Simulation summary

According to r²SCAN, V3W4Cr (P4/mmm) has a 3d-projected electron count per V site in the occupied bands of 3.9, a vanadium 3d band centre (filled states only, Fermi level at zero) of -1.69 eV, a 5d-projected electron count per W site in the occupied bands of 5.0, a tungsten 5d band centre (filled states only, Fermi level at zero) of -2.38 eV, a 3d-projected electron count per Cr site in the occupied bands of 5.2 and a chromium 3d band centre (filled states only, Fermi level at zero) of -2.02 eV.
According to r2SCAN+rVV10, Sr2La4Sb3N2 (I4/mmm) has a shortest La–N distance of 2.51 Å, a shortest Sr–N distance of 2.58 Å, a shortest La–Sb distance of 3.35 Å and a shortest Sr–Sb distance of 3.40 Å.